Simulation summary

amorphous oxide of In and Zn in the atomic ratio 2:1, O atom (bonded to 3 In; 3.88 Å from the defect) at an O vacancy holding two H (charge +2; as one H on metal and a hydroxyl; the missing O was bonded to 2 In and 2 Zn; nearest metals Zn at 2.2 Å, In at 2.2 Å, Zn at 2.3 Å, In at 2.6 Å and In at 2.9 Å)
functional: r2SCAN
remark: not checked against measurements; a learned potential made the glass; includes a lasting rearrangement of the glass; without the cell's charged background, about 0.2 eV higher per unit of positive charge; with the core hole its sign may differ
initial-state contribution to the O 1s binding energy shift from the average over O atoms in the defect-free film: 0.04 eV
initial-state O 1s core-level binding energy shift relative to the same atom in the defect-free structure: 0.17 eV

amorphous indium gallium zinc oxide with an atomic ratio of In:Ga:Zn = 4:1:1, O atom (neighbours Zn at 1.97 Å (which has 4 O), In at 2.10 Å (5 O), In at 2.10 Å (5 O), In at 2.38 Å (4 O); 2.32 Å from the defect) at an O vacancy holding two H (charge 0; as two H on metals; the missing O was bonded to 3 In; nearest metals In at 2.1 Å, In at 2.2 Å, In at 2.2 Å, In at 3.0 Å and In at 3.4 Å)
functional: r2SCAN
remark: not checked against measurements; a learned potential made the glass; with the core hole its sign may differ
initial-state contribution to the O 1s binding energy shift from the average over O atoms in the defect-free film: 0.35 eV
initial-state O 1s core-level binding energy shift relative to the same atom in the defect-free structure: -0.26 eV

amorphous oxide of In and Zn in the atomic ratio 5:1, O atom (bonded to 4 In; 3.92 Å from the defect) at an O vacancy holding one H (charge -1; as H on metal; the missing O was bonded to 3 In; nearest metals In at 1.8 Å, In at 2.1 Å, In at 2.4 Å, In at 3.4 Å and In at 3.6 Å)
functional: r2SCAN
remark: not checked against measurements; a learned potential made the glass; it may ionize in a larger cell; metals trap two of the electrons, and in HSE06 such forms are almost never as stable as charge +1; without the cell's charged background, about 0.2 eV higher per unit of positive charge; with the core hole its sign may differ
initial-state contribution to the O 1s binding energy shift from the average over O atoms in the defect-free film: -0.08 eV
initial-state O 1s core-level binding energy shift relative to the same atom in the defect-free structure: -0.10 eV

amorphous oxide of Ga and Zn in the atomic ratio 1:5, O atom (bonded to 1 Ga and 2 Zn; 2.64 Å from the defect) at an O vacancy holding two H (charge 0; as two H on metals; the missing O was bonded to 1 Ga and 3 Zn; nearest metals Zn at 1.6 Å, Ga at 2.0 Å, Zn at 2.2 Å, Zn at 2.3 Å and Ga at 3.3 Å)
functional: r2SCAN
remark: not checked against measurements; a learned potential made the glass; with the core hole its sign may differ
initial-state contribution to the O 1s binding energy shift from the average over O atoms in the defect-free film: -0.25 eV
initial-state O 1s core-level binding energy shift relative to the same atom in the defect-free structure: -0.09 eV

amorphous indium gallium zinc oxide with an atomic ratio of In:Ga:Zn = 3:2:1, O atom (bonded to 3 In and 1 Ga; 3.41 Å from the defect) at an O vacancy holding two H (charge +2; as one H on metal and a hydroxyl; the missing O was bonded to 1 In, 1 Ga and 1 Zn; nearest metals Zn at 1.9 Å, Ga at 1.9 Å, In at 2.3 Å, Ga at 3.3 Å and In at 3.7 Å)
functional: r2SCAN
remark: not checked against measurements; a learned potential made the glass; without the cell's charged background, about 0.2 eV higher per unit of positive charge; with the core hole its sign may differ
initial-state contribution to the O 1s binding energy shift from the average over O atoms in the defect-free film: 0.38 eV
initial-state O 1s core-level binding energy shift relative to the same atom in the defect-free structure: 0.13 eV

amorphous Ga-Zn oxide (Ga:Zn = 2:1), O atom (bonded to 2 Ga and 2 Zn; 2.84 Å from the defect) at an O vacancy (charge 0; the missing O was bonded to 3 Ga; nearest metals Ga at 1.5 Å, Ga at 1.9 Å, Ga at 2.2 Å, Ga at 3.1 Å and Zn at 3.4 Å)
functional: r2SCAN
remark: not checked against measurements; a learned potential made the glass; includes a lasting rearrangement of the glass; with the core hole its sign may differ
initial-state contribution to the O 1s binding energy shift from the average over O atoms in the defect-free film: 1.00 eV
initial-state O 1s core-level binding energy shift relative to the same atom in the defect-free structure: 0.04 eV

amorphous oxide of Ga and Zn in the atomic ratio 5:1, O atom (bonded to 2 Ga; to 3 Ga without the defect; 1.61 Å from the defect) at interstitial H (charge +1; as a hydroxyl; nearest metals Ga at 2.3 Å, Ga at 2.4 Å, Ga at 2.5 Å, Ga at 2.6 Å and Ga at 3.4 Å)
functional: r2SCAN
remark: not checked against measurements; a learned potential made the glass; includes a lasting rearrangement of the glass; without the cell's charged background, about 0.2 eV higher per unit of positive charge; with the core hole its sign may differ
initial-state contribution to the O 1s binding energy shift from the average over O atoms in the defect-free film: -0.19 eV
initial-state O 1s core-level binding energy shift relative to the same atom in the defect-free structure: 0.33 eV

amorphous indium gallium zinc oxide with an atomic ratio of In:Ga:Zn = 3:1:1, O atom (bonded to 3 In; 3.43 Å from the defect) at interstitial H (charge -1; as a hydroxyl; nearest metals In at 2.4 Å, In at 2.7 Å, In at 2.7 Å, In at 3.0 Å and Ga at 3.2 Å)
functional: r2SCAN
remark: not checked against measurements; a learned potential made the glass; the structure isn't a minimum in HSE06; it may ionize in a larger cell; metals trap two of the electrons, and in HSE06 such forms are almost never as stable as charge +1; without the cell's charged background, about 0.2 eV higher per unit of positive charge; with the core hole its sign may differ
initial-state contribution to the O 1s binding energy shift from the average over O atoms in the defect-free film: 0.12 eV
initial-state O 1s core-level binding energy shift relative to the same atom in the defect-free structure: 0.05 eV

amorphous In-Ga oxide (In:Ga = 1:5), O atom (bonded to 3 Ga; 2.73 Å from the defect) at an O vacancy holding two H (charge +2; as one H on metal and a hydroxyl; the missing O was bonded to 1 In and 2 Ga; nearest metals Ga at 1.8 Å, Ga at 1.9 Å, In at 2.3 Å, Ga at 3.1 Å and Ga at 3.3 Å)
functional: r2SCAN
remark: not checked against measurements; a learned potential made the glass; without the cell's charged background, about 0.2 eV higher per unit of positive charge; with the core hole its sign may differ
initial-state contribution to the O 1s binding energy shift from the average over O atoms in the defect-free film: 0.47 eV
initial-state O 1s core-level binding energy shift relative to the same atom in the defect-free structure: 0.17 eV

amorphous oxide of In and Zn in the atomic ratio 1:3, O atom (bonded to 1 In and 3 Zn; 3.52 Å from the defect) at an O vacancy with one H 2.1 Å away (charge -1; as H on metal; the missing O was bonded to 2 In and 2 Zn; the metals nearest to the vacant site are Zn at 1.7 Å, In at 2.0 Å, Zn at 2.3 Å, In at 2.6 Å and Zn at 2.6 Å)
functional: r2SCAN
remark: not checked against measurements; a learned potential made the glass; it may ionize in a larger cell; metals trap two of the electrons, and in HSE06 such forms are almost never as stable as charge +1; without the cell's charged background, about 0.2 eV higher per unit of positive charge; with the core hole its sign may differ
initial-state contribution to the O 1s binding energy shift from the average over O atoms in the defect-free film: -0.22 eV
initial-state O 1s core-level binding energy shift relative to the same atom in the defect-free structure: -0.13 eV

In₂O₃ in the amorphous phase, O atom (bonded to 3 In; 3.49 Å from the defect) at two interstitial H from a split H2 (charge 0; as one H on metal and a hydroxyl; the metals nearest to either H are In at 1.9 Å, In at 2.1 Å, In at 2.6 Å, In at 2.6 Å and In at 3.1 Å)
functional: r2SCAN
remark: not checked against measurements; a learned potential made the glass; includes a lasting rearrangement of the glass; with the core hole its sign may differ
initial-state contribution to the O 1s binding energy shift from the average over O atoms in the defect-free film: -0.06 eV
initial-state O 1s core-level binding energy shift relative to the same atom in the defect-free structure: 0.04 eV

amorphous In-Ga-Zn oxide (In:Ga:Zn = 1:4:1), O atom (bonded to 1 In, 1 Ga and 2 Zn; to 1 In, 1 Ga and 1 Zn without the defect; 3.82 Å from the defect) at interstitial H (charge -1; as a hydroxyl; nearest metals Ga at 2.4 Å, In at 2.7 Å, Ga at 3.0 Å, Ga at 3.3 Å and Ga at 3.4 Å)
functional: r2SCAN
remark: not checked against measurements; a learned potential made the glass; metals trap two of the electrons, and in HSE06 such forms are almost never as stable as charge +1; includes a lasting rearrangement of the glass; without the cell's charged background, about 0.2 eV higher per unit of positive charge; with the core hole its sign may differ
initial-state contribution to the O 1s binding energy shift from the average over O atoms in the defect-free film: 0.51 eV
initial-state O 1s core-level binding energy shift relative to the same atom in the defect-free structure: 1.03 eV